Task: estimate the r²SCAN+rVV10 result for Hf2Zr2C (space group P-3m1, trigonal).
Answer: density of states N(E) averaged over approximately E_F ± 0.2 eV 0.617 states/eV per atom

Q: What does hybrid DFT (HSE06) give for NiAs-type AlAs (space group P63/mmc) (-2.4% biaxial strain in the (0001) plane) (remark: doubtful)?
A: The energy relative to the unstrained structure is 11.77 meV atom⁻¹.